Simulation summary

When a C atom (in C7H11HfN; bonded to H, 2 C and Hf; one of 5 alike) of the adsorbed product of the step O-H* + O-Hf(C5H5)(NMe2)2* → (O)2Hf(C5H5)(NMe2)* + HNMe2 (earlier: HfCp(NMe2)3 binds at O-H and loses NMe2 as HNMe2) on hydroxylated monoclinic ZrO2(-111), with 4.5 bridging OH per nm² (coverage 0.75 per nm²) is calculated with r2SCAN ΔSCF on r2SCAN+rVV10 geometries (remark: its lab check passed, but had no case like this; the product may have lower forms), the C 1s XPS peak position on a binding-energy scale zeroed at the adsorbate-free surface's vacuum level and calibrated with one measured line is 289.50 eV. When Mo(110) with adsorbed CH3C(O)CHCHCHCHCH is calculated with rev-vdW-DF2 (remark: this method missed its lab check), the ΔEf (vs. CH4(g), H2O(g), H2(g)) is 3.80 eV. When the Sn solute atom at the (111) surface of Cu [Fm-3m] (non-reconstructed (557) slab, (100)-type close-packed steps, terraces 12.4 Å across, Sn_ad in a terrace hcp site, line density 1/(7.6 Å) parallel to the step) is calculated with DFT-PBEsol, the perpendicular distance d⊥ above the bulk-terminated terrace is 2.03 Å and the nearest Sn–Cu separation is 2.56 Å. When a shorted capacitor of polar (Pca21) Hf0.5Zr0.5O2 (111) between Ru(0001) electrodes (6 cation planes thick, ordered alloy, hcp Ru strained to fit the film, abrupt single-domain model, polarization counted from cubic fluorite, with 1/2 F added for each outermost cation at its top interface, polarized away from the top interface) is calculated with r2SCAN+rVV10 (remark: not checked against measurements), the out-of-plane polarization at the film center normalized to the bulk value is 109 %. When the aqueous oxidation of the Si-C bond of Si(OH)3-CH2SiH3 (a cluster model of SiC or SiCO) by H2SO5 (microsolvated by 3 additional waters, 1 M etchant with its components preassociated, oxidation via a stepwise route) is calculated with ωB97M-V/C-PCM//B3LYP-D4 (remark: this method missed its lab check; the change with temperature is unreliable; probably too high, as this functional overestimates saddles with a long O-O bond), the log10 of the per-bond transition state theory rate in s⁻¹ at 80 °C with 1 M preformed etchant complex is -10.7 and the log10 of the per-bond transition state theory rate in s⁻¹ at 130 °C with 1 M preformed etchant complex is -9.0. When Mo(CO)6/a-SiO2 with 4.1 surface Si-CH3 groups per nm² (coverage 0.69 × 10¹⁴ cm⁻², molecular state) is calculated with r2SCAN+rVV10 (remark: one small patch, and a learned potential made the glass), the minimum nonbonded O(ads)···Si(surf) distance is 3.50 Å and the largest Δr(Mo–C) upon adsorption is 0.011 Å. When interstitial Cl in zinc-blende GaP [F-43m] is calculated with DD-RSH-CAM (remark: a lower state may be missing; this method missed its lab check), the (+/−) thermodynamic transition level above the valence band edge is 1.64 eV and the (+/−) thermodynamic transition level below the conduction band edge is 0.68 eV. When an O atom (bonded to 1 In and 2 Ga at 1.82 to 2.15 Å) in low-density amorphous structure of InGaZnO4 at 5.53 grams per cubic centimetre (defect-free quenched configuration #6) is calculated with HSE06 on r2SCAN geometries (remark: such values missed their lab check; a learned potential made the glass), the ¹⁷O quadrupole coupling C_Q (eQV_zz/h) is 5.77 MHz. When wurtzite ZnO with Na on 4.17% of the cation sites and B on 4.17% of the cation sites (stress-free, one quasi-random Zn44Na2B2O48 cell) is calculated with DFT (LDA) (remark: the same calculation in r2SCAN+rVV10 missed its lab check), the electronic dielectric constant in the basal plane is 4.79 and the ε∞ parallel to c is 4.84. When N on O's site in amorphous Ga-Zn oxide (Ga:Zn = 1:1) (charge +1, as N bonded to an O, with O bonded to Ga at 1.95 Å, Zn at 1.98 Å, and N bonded to Ga at 1.90 Å, Zn at 1.92 Å, Zn at 2.01 Å) is calculated with DFT-r2SCAN (remark: a learned potential made the glass), the O–N bond distance is 1.515 Å, the highest harmonic vibrational frequency of the defect atoms (host fixed) is 800 cm⁻¹, the net Bader charge of that oxygen atom is -0.89 e and the net Bader charge of that nitrogen atom is -0.90 e. When the CsCl-type NiAl Σ75 (3 -4 0)/(2 -11 10) asymmetric grain boundary (52.2°) decorated with C interstitials (MLFF-screened site, rank 35 out of 108 counting from the most stable, areal solute concentration 0.81 atoms/nm²) is calculated with DFT-PBEsol (remark: not checked against measurements; may depend on the cell's size), the E_seg (vs. most stable site in bulk NiAl, negative = bound) is -1.20 eV. When *CH2CHCHC → *CHCHCHC + *H on NbSi2(10-12) (Si-terminated) is calculated with RPBE//rev-vdW-DF2 (remark: not checked against measurements), the reaction energy for separately adsorbed reactants and products is -0.31 eV. When Rh on Hf's site in monoclinic HfO2 [P21/c] (net spin 1 μB at charge -2 and 0 μB at charge -3, in a metastable form at charge -2) is calculated with DFT-r2SCAN (remark: the host also self-traps holes; such energies were too low in their lab check), the vertical emission energy for radiative capture of a hole by the defect in charge state -3 is 2.45 eV and the vertical hole photoionization energy of the defect in charge state -2 is 4.19 eV. We ran binary-encounter-Bethe (BEB) theory on Hartree-Fock orbitals with an ωB97M-V threshold on gaseous GaCl2(OSiMe3) (name: dichloro(trimethylsiloxo)gallium) (remark: not checked against measurements) and found that its total ionisation cross section σ_ion for 12 eV electrons is 0.395 Å², its total ionisation cross section σ_ion for 15 eV electrons is 1.94 Å², its total ionisation cross section σ_ion for 20 eV electrons is 6.89 Å², its total ionisation cross section σ_ion for 30 eV electrons is 13.9 Å², its total ionisation cross section σ_ion for 50 eV electrons is 19.7 Å² and its total ionisation cross section σ_ion for 70 eV electrons is 21.1 Å². We ran rev-vdW-DF2//r2SCAN+rVV10 on the reaction O-H* + O-AlEt2* → (O)2AlEt* + C2H6 (later ligand exchange; following O-H* + AlEt3 → O-AlEt2* + C2H6; the grafted Al is bonded to one O and one OH of the surface) on hydroxylated α-Al2O3(0001), with 15.3 bridging OH per nm² (1.37 nm² cell) (remark: r2SCAN+rVV10 missed its lab check on barriers) and found that its activation energy is 0.69 eV and its reverse activation energy from the adsorbed products is 2.01 eV. We ran r2SCAN+rVV10 on an unsupported (001) thin film of β-phase (C2/m) Ga2O3 with a thickness of 6 cation layers (2×1 slab with NH3 adsorbed on both sides, 1 per 37 Å² on each, indexed to a 12.2 × 3.0 × 5.8 Å cell) (remark: not checked against measurements) and found that its effective coordination number in cation layer 1 from the surface, averaged over both faces is 4.9, its effective coordination number in cation layer 2 from the surface, averaged over both faces is 4.9 and its effective coordination number in cation layer 3 from the surface, averaged over both faces is 4.9. We ran rev-vdW-DF2 on AlH3* → AlH2* + H* on Al/Co-terminated CoAl(110) and found that its transition-state Al–H bond length for the bond being broken is 2.23 Å, its magnitude of the imaginary vibrational wavenumber at the saddle point, slab kept rigid is 334 cm⁻¹, its net Bader charge of the adsorbate at the transition state is 0.41 e and its zero-point energy correction to the forward activation energy is -0.03 eV. When trifluoroacetylacetone (enol) adsorbed on bare RuAl(110) (coverage 1.00 × 10¹⁴ cm⁻², molecular state) is calculated with vdW-DF2, the shortest adsorbate–surface C–Ru distance is 2.20 Å. When gaseous Zr(NH2)(NMe2) (name: amido(dimethylamido)zirconium) is calculated with B2GP-PLYP-D3(BJ)//ωB97X-D3(BJ) (remark: not checked against measurements; a ground state's spin is unsure; not a one-electron transition, so may not be a spectrum's first strong band), the vertical IE is 5.83 eV. When the gas-phase dissociation Zn(NMe2) → Zn + NMe2 is calculated with r2SCAN-D4//ωB97X-D3(BJ) (remark: not checked against measurements), the energy required to break the bond at T = 0 K is 0.43 eV. We ran r2SCAN+rVV10 on the reaction Ru(tmm)(CO)3 → Ru(CO)3* + tmm* (Ru(tmm)(CO)3 = tricarbonyl(trimethylenemethane)ruthenium) on disordered RuO2 layer on Ru(0001), with 3.8 OH per nm² (a model of ruthenium's native oxide) (1.57 nm² cell) (remark: this method missed its lab check on barriers; one patch of a glass that a learned potential made) and found that its transition-state energy relative to the separated reactants is 0.85 eV. When F adatom on freestanding monolayer 1T-ZrSe2 is calculated with DFT-HSE06, the stable charge state at midgap Fermi level is -1 e, the q_max (stable charge states) is 0.00 e and the stable charge state, min. is -1 e. We ran ωB97M-V/SMD//B3LYP-D4 on the second transition state in the aqueous oxidation of the Si-Ge bond of SiF3-GeH3 (a cluster model of SiGe) by H2O2 (3 further explicit waters, etchant at 1 mol/L, multistep oxidation; at this point: Ge-O forms, Si-Ge breaks, O-O breaks and H transfer) and found that its Wiberg index of the scissile Si–Ge bond to the leaving group is 0.65, its q_IAO(central Si) is 1.78 e and its IAO charge q(Ge) of the leaving atom is 0.12 e. We ran r2SCAN-D4//ωB97X-D3(BJ) on the gas-phase ion-pair formation e⁻ + nPrSH → CH2CH2SH⁺ (rearranged) + CH3⁻ + e⁻ (parent molecule: 1-propanethiol) (remark: not checked against measurements) and found that its reaction threshold energy from thermochemistry at 0 K is 10.29 eV.